{"formula": "As2O3", "sg": "P21", "xc": "HSE06", "calculated E_g (direct) [eV]": 4.76, "experiment": "As2O3 (monoclinic, P21/c): band gap 4.0 eV"}
{"formula": "lead tellurite (PbTeO₃)", "sg": "P4₁", "xc": "HSE06", "calculated E_g (direct) [eV]": 4.13, "calculated fundamental gap including spin–orbit effects [eV]": 3.62}
{"formula": "BeSiO₃", "sg": "P2₁", "xc": "HSE06", "calculated E_g (direct) [eV]": 7.66}
{"formula": "CaBiO3", "sg": "R3", "xc": "HSE06", "calculated E_g (direct) [eV]": 3.00}
{"formula": "bromotrifluoromethane (CBrF₃)", "sg": "P2₁", "xc": "r2SCAN+rVV10", "calculated E_g (direct) [eV]": 5.32}
{"formula": "ZnCu₂O₄", "sg": "I4₁/amd", "xc": "HSE06", "calculated E_g (direct) [eV]": 2.40}
{"formula": "ZrTlRbSe₃", "sg": "P2₁/m", "xc": "HSE06", "calculated E_g (direct) [eV]": 1.47}
{"formula": "SrPdZr7O16", "sg": "P1", "xc": "r2SCAN0", "calculated E_g (direct) [eV]": 4.42, "crystal density [g cm⁻³]": 5.82, "energy above the convex hull of competing phases [meV atom⁻¹]": 90}
{"formula": "Cr₂Ga₄O₉", "sg": "P3̄c1", "xc": "r2SCAN+U", "calculated E_g (direct) [eV]": 3.61}
{"formula": "HfNdSbO₆", "sg": "P312", "xc": "HSE06", "remark": "4f levels left out", "calculated E_g (direct) [eV]": 5.42}
{"formula": "Sc₂GeTe₄", "sg": "C2/m", "xc": "r2SCANh", "calculated E_g (direct) [eV]": 1.67, "calculated fundamental gap including spin–orbit effects [eV]": 1.34, "crystal density [g cm⁻³]": 5.35, "energy above the convex hull of competing phases [meV atom⁻¹]": 52}
{"formula": "CuGeAsS", "sg": "Pmn2₁", "xc": "HSE06", "calculated E_g (direct) [eV]": 1.00, "crystal density [g cm⁻³]": 4.95, "energy above the convex hull of competing phases [meV atom⁻¹]": -28}
{"formula": "Al₂Mg₂Te₂S₃", "sg": "P3̄m1", "xc": "HSE06", "calculated E_g (direct) [eV]": 3.66, "calculated fundamental gap including spin–orbit effects [eV]": 2.68}
{"formula": "olivine-type Ca₂GeS₄", "xc": "HSE06", "calculated E_g (direct) [eV]": 3.74, "calculated fundamental gap including spin–orbit effects [eV]": 3.69}
{"formula": "Hg₃Rb₂Br₈", "sg": "Cm", "xc": "HSE06", "calculated E_g (direct) [eV]": 3.18, "calculated fundamental gap including spin–orbit effects [eV]": 3.07}
{"formula": "CdNa₂S₂", "sg": "P3m1", "xc": "HSE06", "calculated E_g (direct) [eV]": 2.01}